At the r²SCAN level, the Σ7 (0001) twist grain boundary in hcp Hf (remark: not checked against measurements) shows a separation work of 3.36 J m⁻².